1. glassy ZrSiO4, reaction Zr-O + H2O → Zr-OH + H-O of one molecule with one Zr-O bond, single typical site, bond length 1.99 Å, target Zr coordination: 8 O, leaving O coordination: 1 Si and 1 Zr, angle to the bond at O: 160°: r2SCAN+rVV10 (remark: not checked against measurements; a learned potential made the glass; other bonds change too; the search is unsure in glasses with a metal) initial-state energy (molecule next to the bond) referenced to the free gas and the bare glass -0.98 eV
2. P-doped silica glass (PSG, atomic P/Si = 1/8, Si32P4O74 supercell), reaction P-O + HF → P-F + H-O of one molecule with one P-O bond, local environment of one typical 1.55 Å bond: 4 O around the attacked P, 1 P and 1 Si around the departing O, with a 147° bond angle at the latter: PBE0-D3(BJ) on r2SCAN+rVV10 geometries (remark: not checked against measurements; the glass is a bond-switching model) initial-state energy (molecule next to the bond) referenced to the free gas and the bare glass -0.47 eV
3. glassy Si3N4, reaction Si-N + NH3 → Si-NH2 + H-N of one molecule with one Si-N bond, one scissile bond of 1.8 Å selected for a low-lying transition state, with 4 N around the target Si and 3 Si around the leaving N, whose other bonds are at 114° and 115° to it: r2SCAN+rVV10 (remark: not checked against measurements; a learned potential made the glass; other bonds change too) initial-state energy (molecule next to the bond) referenced to the free gas and the bare glass -0.74 eV
4. glassy Hf2Si2O5N2, reaction Hf-N + NH3 → Hf-NH2 + H-N of one molecule with one Hf-N bond, single representative bond, d(Hf–N) = 2 Å, attacked Hf bonded to 5 O + 1 N, leaving N to 2 Si + 1 Hf at 100° and 139° from the bond: r2SCAN+rVV10 (remark: not checked against measurements; a learned potential made the glass; other bonds change too; the search is unsure in glasses with a metal) initial-state energy (molecule next to the bond) referenced to the free gas and the bare glass 0.28 eV
5. amorphous SiCN:H dielectric whose H atomic fraction is 21% (represented by Si46N32C26H28), reaction Si-H + H2O → Si-OH + H2 of one molecule with one Si-H bond, at one 1.49 Å Si–H bond selected for a low transition-state energy, attacked Si coordinated by 1 H, 1 N and 2 C, leaving H by 1 Si: rev-vdW-DF2 on r2SCAN+rVV10 geometries (remark: not checked against measurements; the glass is a bond-switching model; this glass's gap and easiest reactions may be those of defects) initial-state energy (molecule next to the bond) referenced to the free gas and the bare glass -0.84 eV
6. amorphous organosilica (SiCOH) with a quarter of its siloxane linkages replaced by Si-CH2-Si (represented by Si32C16O48H32), reaction Si-C + H2 → Si-H + H-C of one molecule with one Si-C bond, for one 1.88 Å Si–C bond selected for low transition-state energy, attacked Si coordinated by 1 O and 3 C, leaving C by 2 H and 2 Si, at 107°, 108° and 117° to the breaking bond: r2SCAN+rVV10 (remark: not checked against measurements; the glass is a bond-switching model) initial-state energy (molecule next to the bond) referenced to the free gas and the bare glass -0.01 eV
7. Si52N56H16 model of Si-rich a-SiN:H with 13% hydrogen content, reaction Si-H + HF → Si-F + H2 of one molecule with one Si-H bond, scissile bond 1.47 Å, one site picked for a low-lying TS, Si reaction center bound to 1 H and 3 N, departing H bound to 1 Si: PBE0-D3(BJ) on r2SCAN+rVV10 geometries (remark: not checked against measurements; the glass is a bond-switching model) initial-state energy (molecule next to the bond) referenced to the free gas and the bare glass 0.96 eV
8. hydrogenated a-Si containing 10 atomic percent hydrogen (represented by H12Si108), reaction Si-H + H2 → Si-H + H2 of one molecule with one Si-H bond, at one 1.49 Å bond picked as typical, with the attacked Si bonded to 1 H and 3 Si, and the leaving H to 1 Si: rev-vdW-DF2 on r2SCAN+rVV10 geometries (remark: not checked against measurements; a learned potential made the glass; some cells of the glass have a lower form) initial-state energy (molecule next to the bond) referenced to the free gas and the bare glass 0.23 eV
9. hydrogenated amorphous silicon carbide (SiC:H) with 42% H (modelled as Si40C44H60), reaction Si-Si + H2O → Si-OH + H-Si of one molecule with one Si-Si bond, at one 2.41 Å bond picked as typical, with the attacked Si bonded to 3 C and 1 Si, and the leaving Si to 3 C and 1 Si at angles of 100°, 104° and 118° to the bond: r2SCAN on r2SCAN+rVV10 geometries (remark: not checked against measurements; the glass is a bond-switching model) initial-state energy (molecule next to the bond) referenced to the free gas and the bare glass 0.16 eV
10. glassy TiO2, reaction Ti-O + NH3 → Ti-NH2 + H-O of one molecule with one Ti-O bond, attack on the Ti of an TiO5 unit at one 1.78 Å bond chosen for a low saddle point, leaving O shared by 2 Ti with a bridging angle of 131°: r2SCAN+rVV10 (remark: not checked against measurements; a learned potential made the glass; the search is unsure in glasses with a metal) initial-state energy (molecule next to the bond) referenced to the free gas and the bare glass -0.60 eV
11. fluorosilicate glass (SiOF) with 7 atomic percent fluorine (model composition Si36F8O68), reaction Si-F + H2 → Si-H + HF of one molecule with one Si-F bond, attack at Si with bonds of 1.59 Å to F and 1.61, 1.61 and 1.61 Å to O, leaving F attached to 1 Si, at one 1.59 Å bond selected for a low-energy TS: r2SCAN on r2SCAN+rVV10 geometries (remark: not checked against measurements; the glass is a bond-switching model) initial-state energy (molecule next to the bond) referenced to the free gas and the bare glass -0.02 eV
12. glassy GeO2, reaction Ge-O + H2O → Ge-OH + H-O of one molecule with one Ge-O bond, scission of a representative 1.75 Å bond, with 4 O around the attacked germanium and 2 Ge subtending 132° at the leaving oxygen: r2SCAN+rVV10 (remark: not checked against measurements; a learned potential made the glass; other bonds change too) initial-state energy (molecule next to the bond) referenced to the free gas and the bare glass -0.66 eV
13. trigonally bonded (sp²) a-BN, reaction B-N + H2 → B-H + H-N of one molecule with one B-N bond, at a typical 1.46 Å bond making B–N–B angles of 119° and 129°, target B bonded to 3 N, leaving N to 3 B: rev-vdW-DF2 on r2SCAN+rVV10 geometries (remark: not checked against measurements; the glass is a bond-switching model) initial-state energy (molecule next to the bond) referenced to the free gas and the bare glass -0.18 eV
14. amorphous SiN:H containing 20 at.% hydrogen (modeled as Si44N62H26), reaction Si-N + NH3 → Si-NH2 + H-N of one molecule with one Si-N bond, at one 1.79 Å bond picked for a low transition state and for a low product, with the attacked Si bonded to 1 H and 3 N, and the leaving N to 1 H and 2 Si at angles of 109° and 136° to the bond: r2SCAN+rVV10 (remark: not checked against measurements; the glass is a bond-switching model; includes a lasting rearrangement of the glass) initial-state energy (molecule next to the bond) referenced to the free gas and the bare glass -0.51 eV
15. amorphous MgSiO3, reaction Mg-O + H2O → Mg-OH + H-O of one molecule with one Mg-O bond, at one 3.04 Å bond picked as typical, with the attacked Mg bonded to 5 O, and the leaving O to 2 Si at angles of 77° and 149° to the bond: r2SCAN+rVV10 (remark: not checked against measurements; a learned potential made the glass; other bonds change too; the search is unsure in glasses with a metal; counted from a lower form of the glass) initial-state energy (molecule next to the bond) referenced to the free gas and the bare glass -0.96 eV
16. carbon-doped oxide (SiCOH) with two CH3 for every three Si (amorphous Si27C18O45H54 model), reaction Si-O + HF → Si-F + H-O of one molecule with one Si-O bond, one bond chosen as representative, 1.63 Å long, coordination 3 O + 1 C at the attacked Si and 2 Si at the leaving O, angle at that O 148°: PBE0-D3(BJ) on r2SCAN+rVV10 geometries (remark: not checked against measurements; the glass is a bond-switching model) initial-state energy (molecule next to the bond) referenced to the free gas and the bare glass 0.40 eV
17. borophosphosilicate glass with three B and two P to 14 Si (modelled as Si28B6P4O75), reaction B-O + HCl → B-Cl + H-O of one molecule with one B-O bond, at one 1.36 Å bond picked as typical, with the attacked B bonded to 3 O, and the leaving O to 1 B and 1 Si at an angle of 137° to the bond: r2SCAN on r2SCAN+rVV10 geometries (remark: not checked against measurements; the glass is a bond-switching model) initial-state energy (molecule next to the bond) referenced to the free gas and the bare glass 0.17 eV
18. glassy SiO2, reaction Si-O + H2 → Si-H + H-O of one molecule with one Si-O bond, attack on the Si of an SiO4 unit at one 1.62 Å bond chosen for a low saddle point, leaving O shared by 2 Si with a bridging angle of 132°: rev-vdW-DF2 on r2SCAN+rVV10 geometries (remark: not checked against measurements; a learned potential made the glass) initial-state energy (molecule next to the bond) referenced to the free gas and the bare glass -0.09 eV
19. SiO2 (amorphous, Si:OH = 6:1, model formula Si36O75H6), reaction Si-O + NH3 → Si-NH2 + H-O of one molecule with one Si-O bond, scission of a representative 1.61 Å bond, with 4 O around the attacked silicon and 2 Si subtending 156° at the leaving oxygen: PBE0-D3(BJ) on r2SCAN+rVV10 geometries (remark: not checked against measurements; the glass is a bond-switching model) initial-state energy (molecule next to the bond) referenced to the free gas and the bare glass -0.29 eV
20. hydrogen-free a-SiOC containing 9 at.% carbon (Si42C10O64 cell), reaction Si-C + NH3 → Si-NH2 + H-C of one molecule with one Si-C bond, r(Si–C) = 2.05 Å, one bond selected for low ETS, attacked Si CN = 2 (O) + 2 (C), leaving C CN = 4 (Si), θ(Si–C–Si) = 100°/101°/113° to this bond: r2SCAN+rVV10 (remark: not checked against measurements; the glass is a bond-switching model) initial-state energy (molecule next to the bond) referenced to the free gas and the bare glass -0.71 eV
21. organosilica glass (SiCOH) with Si:CH3 = 3:1 (model composition Si30C10O55H30), reaction Si-CH3 + H2O → Si-OH + CH4 of one molecule with one Si-CH3 bond, for one 1.83 Å Si–C bond selected for low transition-state energy, attacked Si coordinated by 3 O and 1 C, leaving C by 3 H and 1 Si, at 110°, 111° and 112° to the breaking bond: rev-vdW-DF2 on r2SCAN+rVV10 geometries (remark: not checked against measurements; the glass is a bond-switching model) initial-state energy (molecule next to the bond) referenced to the free gas and the bare glass 0.11 eV
22. amorphous SiOCN with 11 at.% H (Si40O40N18C10H14 model), reaction Si-C + NH3 → Si-NH2 + H-C of one molecule with one Si-C bond, one bond chosen as representative, 1.84 Å long, coordination 1 O + 3 C at the attacked Si and 2 H + 2 Si at the leaving C, angles to the bond at that C 105°, 109°, 114°: r2SCAN on r2SCAN+rVV10 geometries (remark: not checked against measurements; the glass is a bond-switching model; other bonds change too) initial-state energy (molecule next to the bond) referenced to the free gas and the bare glass -0.40 eV
23. glassy As2Se3, reaction As-As + H2O → As-OH + H-As of one molecule with one As-As bond, at one 2.57 Å bond picked as typical, with the attacked As bonded to 2 Se and 1 As, and the leaving As to 2 Se and 1 As at angles of 96° and 97° to the bond: r2SCAN+rVV10 (remark: not checked against measurements; a learned potential made the glass) initial-state energy (molecule next to the bond) referenced to the free gas and the bare glass -0.25 eV
24. glassy Si4O5N2, reaction Si-N + H2O → Si-OH + H-N of one molecule with one Si-N bond, one representative 1.73 Å bond, attacked Si coordinated by 2 O and 2 N, leaving N by 3 Si at 131° and 131° to that bond: r2SCAN+rVV10 (remark: not checked against measurements; a learned potential made the glass) initial-state energy (molecule next to the bond) referenced to the free gas and the bare glass -0.70 eV
25. amorphous SiBCN with 8 at.% H (Si28B24N54C8H10 model), reaction B-N + H2 → B-H + H-N of one molecule with one B-N bond, at one representative 1.46 Å bond, attacked B coordinated to 2 N and 1 C, leaving N coordinated to 2 B and 1 Si at 113° and 137° to that bond: r2SCAN+rVV10 (remark: not checked against measurements; the glass is a bond-switching model; this glass's gap and easiest reactions may be those of defects) initial-state energy (molecule next to the bond) referenced to the free gas and the bare glass -0.16 eV
26. amorphous SiO_x (x = 1.5) in a supercell of composition Si44O66, reaction Si-O + H2O → Si-OH + H-O of one molecule with one Si-O bond, scission of a representative 1.6 Å bond, with 4 O around the attacked silicon and 2 Si subtending 156° at the leaving oxygen: r2SCAN on r2SCAN+rVV10 geometries (remark: not checked against measurements; the glass is a bond-switching model) initial-state energy (molecule next to the bond) referenced to the free gas and the bare glass 0.21 eV
27. amorphous SiCN:H dielectric whose H atomic fraction is 39% (represented by Si36N22C28H54), reaction Si-N + HF → Si-F + H-N of one molecule with one Si-N bond, at one 1.77 Å bond picked for a low transition state, with the attacked Si bonded to 1 H and 3 N, and the leaving N to 1 H and 2 Si at angles of 114° and 126° to the bond: r2SCAN+rVV10 (remark: not checked against measurements; the glass is a bond-switching model) initial-state energy (molecule next to the bond) referenced to the free gas and the bare glass -0.78 eV
28. amorphous Ta2O5, reaction Ta-O + H2O → Ta-OH + H-O of one molecule with one Ta-O bond, at one 1.85 Å bond picked for a low transition state, with the attacked Ta bonded to 5 O, and the leaving O to 2 Ta at an angle of 134° to the bond: PBE0-D3(BJ) on r2SCAN+rVV10 geometries (remark: not checked against measurements; a learned potential made the glass; other bonds change too; the search is unsure in glasses with a metal) initial-state energy (molecule next to the bond) referenced to the free gas and the bare glass -0.87 eV
29. glassy Al2SiO5, reaction Si-O + NH3 → Si-NH2 + H-O of one molecule with one Si-O bond, attack on the Si of one SiO4 unit, at a 1.6 Å bond selected for a low-lying product, leaving O shared by 1 Si and 1 Al at an angle of 156°: PBE0-D3(BJ) on r2SCAN+rVV10 geometries (remark: not checked against measurements; a learned potential made the glass; other bonds change too; the search is unsure in glasses with a metal) initial-state energy (molecule next to the bond) referenced to the free gas and the bare glass -1.27 eV
30. borosilicate glass with four B to 15 Si (modelled as Si30B8O72), reaction Si-O + HF → Si-F + H-O of one molecule with one Si-O bond, at one 1.63 Å bond picked for a low product, with the attacked Si bonded to 4 O, and the leaving O to 1 B and 1 Si at an angle of 137° to the bond: rev-vdW-DF2 on r2SCAN+rVV10 geometries (remark: not checked against measurements; the glass is a bond-switching model) initial-state energy (molecule next to the bond) referenced to the free gas and the bare glass -0.19 eV